Computed values

According to DFT (PBEsol), Sn3PtO8 in Immm has a K0 of 207 GPa.
At the DFT (PBEsol) level, GaCoSr in P4/nmm shows a K0 of 35 GPa.
At the HSE06 hybrid DFT level, AuSrSi in P6_3/mmc shows a K0 of 66 GPa.
According to PET-OMAD-S (machine-learned potential), vaesite (nickel disulfide) has a K0 of 109 GPa. As measured, NiS2 (Pa-3) has a bulk modulus of 109 GPa (vaesite, isothermal, linear P-V fit to 4 GPa, static compression).